Calculations on an O atom (bonded to 4 In; 3.49 Å from the defect) at interstitial H (charge +1; as a hydroxyl; nearest metals In at 2.6 Å, In at 2.6 Å, In at 2.7 Å, Ga at 2.8 Å and Ga at 2.8 Å) in underdense amorphous InGaZnO4 of density 5.53 g/cm³ with LAK on r2SCAN geometries (remark: such values missed their lab check; a learned potential made the glass; includes a lasting rearrangement of the glass) yield a ¹⁷O C_Q of 3.02 MHz.